| Compound | System | Theory | Remark | ε(+1/0) − E$_{VBM}$, a-InGaZnO$_{4}$ [eV] |
|---|---|---|---|---|
| V_O defect in the interface region of a-SiO$_{2}$ on a-InGaZnO$_{4}$, interface model 2 | 3.4 Å into the a-InGaZnO$_{4}$ from interface 2 | r2SCAN | one site in one model; a metastable level in HSE06; the glass itself may hold the carrier; the same calculation in HSE06 missed its lab check | 1.24 |